Q: What does r2SCAN ΔSCF on r2SCAN+rVV10 geometries give for a surface Ir atom (bonded to 9 Ir, and to W of the adsorbate; level with the adsorbate-free surface's top heavy atom) beside intact adsorbed WOCl4 on bare Ir(111) (coverage 0.98 per nm²) (remark: its lab check passed, but had no case like this; partly dissociated, with a bond stretched by over 18%; at best metastable, as a reacted form is lower)?
A: The EB(Ir 4f7/2) (EF = 0, calibrated to one experimental line) is 60.55 eV, the XPS chemical shift of Ir 4f7/2 from the substrate component is -0.26 eV, the Ir 4f7/2 core-level shift excluding final-state screening, relative to the same line of the substrate is -0.43 eV and the final-state contribution to the Ir 4f7/2 core-level shift relative to the substrate peak is 0.17 eV.